Computed values

Task: estimate the r2SCAN result for a Si dangling bond (backed by three Si, a model of the Pb1 centre) with N in place of the Si near the interface of Si(001)/Si4O5N2 interface (1.1 Å from interface 2 on the Si side) (remark: one site in one model; not checked against measurements).
Answer: passivation reaction energy (negative if exothermic) exchanging atoms with N2 molecules and Si (Fermi level at mid-gap of Si) -1.59 eV